1. sodium silver copper iodide NaAg2CuI4 (space group P-42m): GGA-PBE crystal density 4.670 g/cc, mean distance to the closest neighbouring atom 2.760 angstrom, lattice constant a 6.688 angstrom, unit-cell parameter c 6.439 angstrom, Na–neighbour distance averaged over the 4 closest atoms 3.045 angstrom, Ag–neighbour distance averaged over the 4 closest atoms 2.885 angstrom
2. ordered In0.5Ga0.5Sb (11-20) surface (space group P3m1), 6.7 Å film: GGA-PBEsol CBM depth below vacuum 4.5 eV